First-principles data

compound  symmetry  functional  bulk modulus [GPa]
LaYBi  P4/nmm, No. 129  PET-MAD-S 1.6 (machine-learned potential)  57
CuAgSn8  C222, No. 21  PBEsol  60
Pb2CdTe3  Immm, No. 71  r2SCAN  45
Y3NiIn2Ga3  P-62m  PBEsol  77